First-principles data

| crystal | system | functional | remark | result |
|---|---|---|---|---|
| silicon (100) surface in the 2×1 reconstruction with one hydrogen atom bonded to each dimer atom | C atom (in C6H10; bonded to 3 H and C; one of 2 alike) of reacted 3-hexyne (inserted into a surface Si-Si bond), coverage 0.85 per nm² | PBEsol ΔSCF on r2SCAN+rVV10 geometries | other products may be lower | C 1s core ionization energy (relative to the vacuum level of the surface with no adsorbate, calibrated using one experimental peak) 289.53 eV |
| e + GaH<sub>2</sub>(AsH<sub>3</sub>) → H + GaH(AsH<sub>3</sub>)+ + 2e (dissociative ionization, gas phase) | - | PBE0-D3(BJ)//ωB97X-D3(BJ) | not checked against measurements | 0 K thermochemical threshold energy 9.15 eV |